hybrid DFT (HSE06) predicts that interstitial fluorine (F_i) in hexagonal lanthanum oxide (remark: a lower state may be missing; r2SCAN misplaces the host's 4f levels; the host's gap may be too narrow; the guest may have taken a host atom's site; this method missed its lab check) has a transition level above valence band (+2/+1) of 0.47 eV, a transition level below conduction band (+2/+1) of 4.80 eV, a transition level above valence band (+1/-1) of 1.67 eV and a transition level below conduction band (+1/-1) of 3.61 eV.
optB88-vdW//rev-vdW-DF2 gives the elementary step SiHOC(CH3)(CHC(CH3)(O))(ads) → acac(ads) + SiH(ads) on the Mo(110) surface (acac: acetylacetonate) (remark: not checked against measurements) a reaction energy (each species adsorbed separately) of -0.80 eV.
r2SCAN with HSE06 band edges predicts that interstitial P in β-Si3N4 (P63/m) (remark: a lower state may be missing; a further charge may be stable) has a highest stable charge of 2 e and a lowest stable charge of -3 e.
HSE06 on r2SCAN+rVV10 geometries gives HfO2:Al (Pca2₁, 12.5% cation-site substitution, 3.12% of O sites vacant for charge balance) (cell and ions relaxed to zero stress, single Hf28Al4O62 SQS cell) (remark: not checked against measurements; a more distorted form of the stress-free polar phase is lower) a theoretical band gap (counting any defect levels) of 5.51 eV.
rev-vdW-DF2//PBE0-D3(BJ) predicts that the gas-phase reaction Co(acac)2 → Co(acac)(CH3) + CH3C(O)CHCO (acac: acetylacetonate) (remark: the same calculation in ωB97M-V missed its lab check on main-group barriers; the saddle lies below the separated products; a bond opens before this saddle, over an unknown barrier) has an activation enthalpy at 298 K (one step) of 209.7 kJ/mol.
DFT (LDA) gives CaTiO3 perovskite (2 Al_Ti + 1 O vacancy per 8 f.u.) (lowest-energy config. found, stress = 0, SG P1, pseudocubic a ≤ b ≤ c, single domain, 0 K, const. strain) (remark: the same calculation in r2SCAN+rVV10 missed its lab check; the cell is polar, so this may be a frozen ferroelectric's response; r2SCAN+rVV10 overestimates undoped CaTiO3's permittivity) a mean static permittivity of 87.3, a static permittivity along a of 52.4, a static permittivity along b of 61.2 and a static permittivity along c of 148.
PBE0-D3(BJ)//ωB97X-D3(BJ) gives the gas-phase electron-impact dissociative ionization ReO2Cl + e⁻ → Cl⁺ + ReO2 + 2e⁻ (remark: not checked against measurements) a thermochemical threshold energy at 0 K of 17.64 eV.
r2SCAN+rVV10 predicts that perovskite SrTiO3 with 3 Ba for Sr in 4 formula units (lowest arrangement found, (111) film at -2% biaxial strain, space group Pm) (remark: not checked against measurements; for one orientation of the dopants) has a largest displacement of O from its ideal site of 0.04 Å.
TASK on r2SCAN geometries gives InGaZnO4:Nb (R3m, 25% substitution on the Zn site, [Nb] = 3.1×10²¹ cm⁻³) (Ga and Zn ordered into separate layers, periodic impurities in the neutral charge state, lattice vectors from r2SCAN before doping, SOC off) (remark: the same calculation in HSE06 missed its lab check) an optical effective mass of the electrons of 0.654 m_e and a unscreened plasma energy of 2.54 eV.
PBE0-D3(BJ)//ωB97X-D3(BJ) gives the gas-phase dissociative electron attachment e⁻ + IrMeCl3 → IrCl3 + CH3⁻ (remark: not checked against measurements) a thermochemical threshold energy at 0 K of 2.34 eV.
r2SCAN+rVV10 gives the band of the antisymmetric C-H stretch of CH3 bonded to Si (6 modes per cell) at the reacting site after the step N-H* + SiMe3(NMe2) → N-SiMe3* + HNMe2 on Si(100)-(2×1), with one NH2 and one H on each dimer, and every NH2 on the same side of the row (1.2 nm² cell) (remark: not checked against measurements; this method's intensities are noisy on Si and Ge, and weak ones by twofold or more; the product may have lower forms) an infrared intensity (per cell, field normal to the surface) of 20 km/mol.
transition-state theory on rev-vdW-DF2//r2SCAN+rVV10 (no better than guessing on published processes) predicts that the initial uptake of HfCl4 after the inhibitor 3-hexyne (100 Pa; a full layer wherever it stays) on uncovered Cu(111) compared with a SiOCH surrogate, methylated amorphous SiO2 carrying 2.8 Si-bound CH3 and 1.4 OH per nm² (precursor pressure at the surface 10 Pa) (remark: this method missed its lab check on sticking probabilities; first steps on ideal surfaces, not a film's selectivity; one patch of a glass that a learned potential made; the limits are for a further step that takes 1 s or no time; the slab may have a lower form; this approach missed its lab check on selectivity; uptake on Cu(111) is rough) has a lower limit of log10 of the uptake rate on Cu(111) over that on SiOCH (150 °C) of -7.3, a lower limit of log10 of the uptake rate on Cu(111) over that on SiOCH (250 °C) of -11.6, a lower limit of log10 of the uptake rate on Cu(111) over that on SiOCH (350 °C) of -8.7, a upper limit of log10 of the uptake rate on Cu(111) over that on SiOCH (150 °C) of 1.5, a upper limit of log10 of the uptake rate on Cu(111) over that on SiOCH (250 °C) of -0.4 and a upper limit of log10 of the uptake rate on Cu(111) over that on SiOCH (350 °C) of 2.3.
DFT (r2SCAN) gives molybdenum at the silicon position (MoSi) in cobalt monosilicide (CoSi) (P2_13, #198) a relaxation volume (216-site supercell) of 6.5 Å³, a distance from the defect atom to the nearest Co atom of 2.40 Å, a displacement of the Mo defect atom from the center of its site of 0.08 Å and a Bader charge of the Mo defect atom of 0.76 e.
HSE06 on r2SCAN+rVV10 geometries gives tetragonal P42/nmc HfO2 with N occupying 6.25% of anion sites and compensating V_O on 3.12% of O sites (Hf32O58N4 supercell, zero stress) (remark: the same calculation in r2SCAN+rVV10 missed its lab check; the tetragonal cell is distorted, and is tetragonal only on average) an energy relative to the polar Pca21 phase of 18.0 meV per formula unit.
r2SCAN with HSE06 band edges predicts that W on Ge's site in GeSi3 (P-4m2) (an ordered alloy, with the pure elements as reservoirs) (remark: not checked against measurements) has a formation energy with Fermi level in mid gap of 3.50 eV and a most stable charge with Fermi level in mid gap of 0.00 e.
DFT (r2SCAN) predicts that ZrO2:Ba (Pca2₁, 3.12% cation-site substitution, 1.56% of O sites vacant for charge balance) ((111) film, +3% biaxial strain, one Zr31BaO63 SQS) (remark: not checked against measurements) has a mean static permittivity (at fixed strain) of 32.9, a static permittivity normal to the film (at fixed strain) of 32.1, a mean optical permittivity of 4.95, a static permittivity along the long axis a (at fixed strain) of 23.3, a static permittivity along b (at fixed strain) of 34.1 and a static permittivity along the polar axis c (at fixed strain) of 41.3.
DFT (r2SCAN) predicts that an excess W atom in non-crystalline W4N (initially placed in the largest voids and relaxed, averaged over sites) (remark: not checked against measurements; a learned potential made the glass) has a solution energy (against bulk W) of 1.75 eV.
r2SCAN-D4//ωB97X-D3(BJ) predicts that the gas-phase reaction between MoO2Cl2 and SiF2 yielding the insertion product MoO2(SiClF2)Cl (remark: the same calculation in ωB97M-V missed its lab check on transition metals' reaction enthalpies; a species has a lower, rearranged form) has a reaction enthalpy at 298 K of -115.2 kJ/mol.
r2SCAN+rVV10//rev-vdW-DF2 predicts that the reaction Al(CH3)2(Cp)* → Al(CH3)2* + (Cp)* on Al/Co-terminated CoAl(110) (remark: this method puts whole depositions too far uphill; the slab's lower magnetic state isn't used) has a reaction energy (each species adsorbed separately) of -0.37 eV.
rev-vdW-DF2 gives Al(C2H5)2(acac) adsorbed on Al/Sc-terminated Al3Sc(111) (acac: acetylacetonate) a longest Al-O bond length within the adsorbate of 1.88 Å and a longest C-O bond length within the adsorbate of 1.45 Å.
r2SCAN with HSE06 band edges + a polaron self-interaction correction predicts that tungsten at the strontium position (WSr) in tausonite (strontium titanate) (remark: a charge may not be stable; such peaks were too low in GaN) has an emission peak if radiative (hole capture at charge +3) of 1.65 eV.
ωB97M-V//ωB97X-D3(BJ) gives the gas-phase dissociative electron attachment e⁻ + SnF4(NH3) → SnF4⁻ + NH3 (remark: not checked against measurements) a thermochemical threshold energy at 0 K of -1.30 eV.
rev-vdW-DF2 gives surface-bound SiCl2CH3 on silicon-terminated NbSi2(10-12) a net Bader charge on the adsorbate of -0.23 e, a work function change on adsorption (one adsorbate per 1.53 nm²) of -0.20 eV and a highest harmonic wavenumber of the adsorbate of 3028 cm-1.
DD-PBE0 on HSE06 geometries gives copper on a lattice site (CuC) in carbon (C) (Fd-3m, #227) (charge -2, spin 1/2, about Cs symmetry, nucleus: C with 3 C at 1.48 to 1.50 Å and 1 Cu at 1.78 Å, 1.78 Å from the atom with the most spin, mean of 2 alike) an isotropic ¹³C hyperfine coupling a of 5.75 MHz, an axial ¹³C hyperfine coupling b (A∥ = a + 2b) of 7.55 MHz and a net spin on the atom (in its Voronoi cell) of 0.055 electrons.
DFT (r2SCAN) gives a-In-Ga-O (In:Ga = 3:1) containing an H_i defect (180-atom cell, configuration 4, Fermi energy at the conduction band edge, ½H2 reference) (remark: a learned potential made the glass; not checked against measurements; the trap may ionise in a larger cell) a formation energy at the most stable site (charge -1, as a hydroxyl beside two trapped electrons) of 0.75 eV.
DFT (r2SCAN) predicts that fluorine incorporated in place of oxygen in an amorphous In-Ga-O network (In-to-Ga ratio of 2 to 1) (3-fold O site, pre-defect distances 1.92/1.94 Å to Ga and 2.06 Å to In) (remark: a learned potential made the glass; not checked against measurements; one site in one model; includes a lasting rearrangement of the glass; in a larger cell the conduction band may take its electrons) has a transition level below conduction band (+1/-1) of -1.42 eV.
ωB97X-D3(BJ) gives gaseous TaH2Cl2⁻ (triplet, anion of: dichlorodihydridotantalum) a zero-point energy of 0.341 eV, a lowest harmonic wavenumber of 64 cm-1 and a highest harmonic wavenumber of 1735 cm-1.
ωB97M-V//ωB97X-D3(BJ) predicts that the dissociation of gaseous WCl3(OH)⁻ into WCl3 and OH⁻ (remark: not checked against measurements) has a dissociation energy at 0 K of 4.58 eV.
DFT (r2SCAN) gives the Rh adatom on the Al-terminated RhAl(111) surface (CsCl structure) (unreconstructed, termination with the lowest surface energy) (remark: not checked against measurements; this ideal face wouldn't be stable in equilibrium) an effective formation energy (against the bulk, stoichiometric crystal at 300 °C) of 0.28 eV.
scalar-relativistic MP2 gives the rubidium–antimony neutral-atom pair in isolation (lowest electronic state found, relative to the separated-atom limit) (remark: not checked against measurements) an interaction energy (1.5 Å apart) of 36.61 eV, an interaction energy (1.6 Å apart) of 25.53 eV, an interaction energy (1.8 Å apart) of 12.55 eV, an interaction energy (2 Å apart) of 6.317 eV, an interaction energy (2.2 Å apart) of 3.278 eV and an interaction energy (2.4 Å apart) of 1.791 eV.
DFT-PBEsol gives barium titanate (BaTiO3) (P4mm, #99) (tetragonal perovskite structure, in tension along [110], other stresses relaxed) (remark: in r2SCAN the structure is unstable, or nearly so, even before it's strained) a true tensile stress (at 45% tensile strain) of 49.8 GPa, a true tensile stress (at 47.5% tensile strain) of 49.6 GPa, a true tensile stress (at 50% tensile strain) of 48.9 GPa and a true tensile stress (at 52.5% tensile strain) of 48.2 GPa.
ωB97M-V without VV10//ωB97X-D3(BJ) gives gaseous RhMe(CO)2 (name: dicarbonyl(methyl)rhodium) (remark: not checked against measurements) a mean static electronic polarizability of 11.9 Å³.